Simulation summary

* ZrMn6GaSn5 (P-6m2): r²SCAN magnitude of e²qQ/h at the Mn site 28.8 MHz, highest Mn NQR frequency 8.21 MHz, V$_{zz}$ at the Ga nucleus -7.10 ×10²¹ V/m², Ga-site field-gradient asymmetry parameter 0.50, magnitude of e²qQ/h at the Ga site 29.4 MHz, highest Ga NQR frequency 15.3 MHz
* trigonal Bi2 Br9 Cs2 Rb1 (P321): r²SCAN+rVV10 magnitude of e²qQ/h at the Rb site 2.37 MHz, highest Rb NQR frequency 1.18 MHz, V$_{zz}$ at the Bi nucleus -2.98 ×10²¹ V/m², Bi-site field-gradient asymmetry parameter 0.00, magnitude of e²qQ/h at the Bi site 30.4 MHz, highest Bi NQR frequency 5.06 MHz
* orthorhombic Co1 Cr1 Ti1 (Imma): r²SCAN magnitude of e²qQ/h at the Cr site 9.47 MHz, highest Cr NQR frequency 5.45 MHz, V$_{zz}$ at the Co nucleus -3.45 ×10²¹ V/m², Co-site field-gradient asymmetry parameter 0.85, magnitude of e²qQ/h at the Co site 35.1 MHz, highest Co NQR frequency 6.94 MHz
* orthorhombic B4 Cr2 Mn1 Mo3 (Amm2): r²SCAN magnitude of e²qQ/h at the Mn site 6.63 MHz, highest Mn NQR frequency 1.77 MHz
* NbMnSi (P-62m): r²SCAN magnitude of e²qQ/h at the Mn site 6.91 MHz, highest Mn NQR frequency 2.00 MHz
* orthorhombic Hf3 Ni2 Zr1 (Cmcm): r²SCAN magnitude of e²qQ/h at the Ni site 4.56 MHz, highest Ni NQR frequency 2.30 MHz
* HgInAlTe4 (I-4): r²SCAN+rVV10 magnitude of e²qQ/h at the Al site 1.23 MHz, highest Al NQR frequency 0.369 MHz, V$_{zz}$ at the Te nucleus -22.8 ×10²¹ V/m², Te-site field-gradient asymmetry parameter 0.46
* orthorhombic Bi1 In1 Y2 (Cmcm): r²SCAN+rVV10 magnitude of e²qQ/h at the Bi site 100 MHz, highest Bi NQR frequency 16.6 MHz
* La2MgInN (P4/mmm): r²SCAN magnitude of e²qQ/h at the Mg site 12.0 MHz, highest Mg NQR frequency 3.60 MHz, V$_{zz}$ at the In nucleus -3.01 ×10²¹ V/m², In-site field-gradient asymmetry parameter 0.00, magnitude of e²qQ/h at the In site 56.2 MHz, highest In NQR frequency 9.37 MHz
* monoclinic Bi1 Br6 Cs2 Na1 (P2$_1$/c): r²SCAN+rVV10 magnitude of e²qQ/h at the Na site 0.260 MHz, highest Na NQR frequency 0.131 MHz, V$_{zz}$ at the Bi nucleus 0.50 ×10²¹ V/m², Bi-site field-gradient asymmetry parameter 0.60, magnitude of e²qQ/h at the Bi site 5.09 MHz, highest Bi NQR frequency 0.822 MHz
* orthorhombic Al2 Sc1 Zr1 (Cmmm): r²SCAN magnitude of e²qQ/h at the Zr site 16.6 MHz, highest Zr NQR frequency 4.96 MHz, V$_{zz}$ at the Al nucleus -2.54 ×10²¹ V/m², Al-site field-gradient asymmetry parameter 0.06, magnitude of e²qQ/h at the Al site 9.01 MHz, highest Al NQR frequency 2.70 MHz
* triclinic Ba1 Ni1 S3 Sc1 (P$\bar{1}$): r²SCAN magnitude of e²qQ/h at the Ni site 20.7 MHz, highest Ni NQR frequency 10.5 MHz, V$_{zz}$ at the Sc nucleus -1.14 ×10²¹ V/m², Sc-site field-gradient asymmetry parameter 0.79, magnitude of e²qQ/h at the Sc site 6.04 MHz, highest Sc NQR frequency 1.21 MHz
* trigonal Ba3 O9 Sb2 Zn1 (P$\bar{3}$m1): r²SCAN magnitude of e²qQ/h at the Sb site 67.7 MHz, highest Sb NQR frequency 20.3 MHz
* tetragonal Co1 Mo1 Nb2 (P4/mmm): r²SCAN magnitude of e²qQ/h at the Mo site 2.63 MHz, highest Mo NQR frequency 0.789 MHz, V$_{zz}$ at the Co nucleus 1.78 ×10²¹ V/m², Co-site field-gradient asymmetry parameter 0.00, magnitude of e²qQ/h at the Co site 18.1 MHz, highest Co NQR frequency 3.88 MHz
* NaTaN2 (R-3m): r²SCAN magnitude of e²qQ/h at the Ta site 557 MHz, highest Ta NQR frequency 119 MHz, V$_{zz}$ at the N nucleus 0.52 ×10²¹ V/m², N-site field-gradient asymmetry parameter 0.00, magnitude of e²qQ/h at the N site 0.258 MHz, highest N NQR frequency 0.193 MHz
* rhombohedral Al2 Br8 K1 Rb1 (R$\bar{3}$): r²SCAN+rVV10 magnitude of e²qQ/h at the K site 0.040 MHz, highest K NQR frequency 0.020 MHz, V$_{zz}$ at the Al nucleus -0.27 ×10²¹ V/m², Al-site field-gradient asymmetry parameter 0.00, magnitude of e²qQ/h at the Al site 0.964 MHz, highest Al NQR frequency 0.289 MHz
* orthorhombic Ca3 Cl2 Ge1 O4 (Pnma): r²SCAN magnitude of e²qQ/h at the Cl site 7.50 MHz, highest Cl NQR frequency 3.82 MHz
* triclinic Cr1 F6 In1 Sb1 (P1): r²SCAN+U+rVV10 magnitude of e²qQ/h at the Cr site 4.20 MHz, highest Cr NQR frequency 2.28 MHz, V$_{zz}$ at the Sb nucleus -31.5 ×10²¹ V/m², Sb-site field-gradient asymmetry parameter 0.28, magnitude of e²qQ/h at the Sb site 414 MHz, highest Sb NQR frequency 122 MHz
* DyPdGa2 (Cmcm): r²SCAN magnitude of e²qQ/h at the Ga site 15.8 MHz, highest Ga NQR frequency 7.98 MHz
* orthorhombic Co1 N1 Zr3 (Cmcm): r²SCAN magnitude of e²qQ/h at the N site 0.245 MHz, highest N NQR frequency 0.196 MHz
* Sc5In2Bi2 (Cmce): r²SCAN+rVV10 magnitude of e²qQ/h at the Bi site 61.8 MHz, highest Bi NQR frequency 9.52 MHz
* trigonal Ac1 As2 K1 Li2 (P$\bar{3}$m1): r²SCAN+rVV10 magnitude of e²qQ/h at the As site 19.8 MHz, highest As NQR frequency 9.90 MHz
* tetragonal Ge2 Nb1 Ti1 Y2 (P$\bar{4}$m2): r²SCAN magnitude of e²qQ/h at the Ge site 4.54 MHz, highest Ge NQR frequency 0.750 MHz
* orthorhombic B4 Ca2 Ir1 Rh4 (Fmmm): r²SCAN magnitude of e²qQ/h at the B site 0.889 MHz, highest B NQR frequency 0.511 MHz